DFT results

Tl2GeF6 [Fm-3m] was studied in DFT-PBEsol, where its frequency of the lowest Γ-point optical mode (negative values denote imaginary frequencies) equals 41.63 cm-1, its direction-averaged optical dielectric constant equals 2.761, its orientationally averaged refractive index in the long-wavelength limit equals 1.662 and its optical birefringence (extraordinary minus ordinary) equals 0.000.

Zr3IrRh2Zn3 [P-62m] was studied in DFT-PBEsol, where its frequency of the lowest Γ-point optical mode (negative values denote imaginary frequencies) equals 84.79 cm-1.

Within PET-OMat-S (machine-learned potential), In2Au2Ca [I4/mmm] is found to have a frequency of the lowest Γ-point optical mode (negative values denote imaginary frequencies) of 32.39 cm-1.

Within rVV10, Fe2Te [P-3m1] is found to have a frequency of the lowest Γ-point optical mode (negative values denote imaginary frequencies) of 74.55 cm-1.

Within SevenNet-0 (machine-learned potential), Co3IrRu [Imm2] is found to have a frequency of the lowest Γ-point optical mode (negative values denote imaginary frequencies) of 68.17 cm-1.

Within DFT-PBEsol, Ga2IrBa [R-3m] is found to have a frequency of the lowest Γ-point optical mode (negative values denote imaginary frequencies) of 62.25 cm-1.

Within EAM (force field), CuNi3Co3 [P6_3/m] is found to have a frequency of the lowest Γ-point optical mode (negative values denote imaginary frequencies) of 131.7 cm-1.

Within DFT-PBEsol, OsTlO3 [R-3] is found to have a frequency of the lowest Γ-point optical mode (negative values denote imaginary frequencies) of 59.70 cm-1.

LaHS2 [P2_1/m] was studied in SevenNet-l3i5 (machine-learned potential), where its frequency of the lowest Γ-point optical mode (negative values denote imaginary frequencies) equals 61.41 cm-1.

Within PET-OMat-S (machine-learned potential), Sn2Ni2Sb [P2_1/m] is found to have a frequency of the lowest Γ-point optical mode (negative values denote imaginary frequencies) of 55.51 cm-1.

PtMgAs [F-43m] was studied in PET-OMat-S (machine-learned potential), where its frequency of the lowest Γ-point optical mode (negative values denote imaginary frequencies) equals 96.59 cm-1.

Within MACE-MPA-0 (machine-learned potential), CdMgO2 [Pmmn] is found to have a frequency of the lowest Γ-point optical mode (negative values denote imaginary frequencies) of 88.38 cm-1.